Simulation summary

At the r2SCAN+U level, ordered Sr2CuW0.5Mo0.5O6 (P4/m, No. 83) shows a largest local spin moment inside an integration sphere of 0.73 Bohr magnetons.

At the r²SCAN level, Ir3Ru3V2 (P-6m2, No. 187) shows a reflectivity (450 nm) of 71 %, a reflectivity (550 nm) of 66 %, a reflectivity (633 nm) of 64 % and a reflectivity (650 nm) of 64 %.

According to r²SCAN, VNaSe2F2 (P2_1, No. 4) has a principal EFG component V_zz at the Na site of -0.44 ×10²¹ V/m², an asymmetry parameter of the electric field gradient at Na of 0.65, a modulus of the sodium nuclear quadrupole coupling e²Qq/h of 1.11 MHz, a highest nuclear quadrupole resonance frequency of sodium of 0.593 MHz, a principal EFG component V_zz at the V site of -2.35 ×10²¹ V/m² and an asymmetry parameter of the electric field gradient at V of 0.86.

At the r²SCAN level, Sr (R-3m, No. 166) shows a ratio of absorption cross-section to particle volume for a small sphere suspended in water at wavelengths of 400 to 700 nm of 65 μm²/μm³ and a ratio of absorption cross-section to particle volume for a small sphere suspended in water at wavelengths of 700 to 1350 nm of 9.0 μm²/μm³.

At the r2SCAN+U level, CuPbCsF6 (C2/m, No. 12) shows a formation energy per atom of -2.37 eV atom⁻¹.

According to r²SCAN, RhYH3 (Cmcm, No. 63) has a Re(ε) at 633 nm of 7.3 and an imaginary permittivity ε″ at 633 nm of 13.

At the r2SCAN+U level, CrLiPO4 (P2_1/m, No. 11) shows a mean Cr spin moment together with the spin it induces in its surroundings of 4 Bohr magnetons.

According to r²SCAN, Ta2GaAl (Cmcm) has an average Bader volume of Ta of 17.6 Å^3, an average Bader volume of Ga of 17.8 Å^3 and an average Bader volume of Al of 11.9 Å^3.